Simulation summary

We ran DFT (r2SCAN) on In-site W (W_In) in InAl3As4 (P-43m) (an ordered alloy) and found that its QTAIM charge of the W atom with the defect in the +1 charge state is 1.01 e.
We ran DFT (r2SCAN) on W on Be's site in wurtzite BeO (P63mc) (remark: this charge state isn't settled) and found that its QTAIM charge of the W atom with the defect in the +1 charge state is 1.81 e and its QTAIM charge of the W atom with the defect in the -4 charge state is -1.47 e.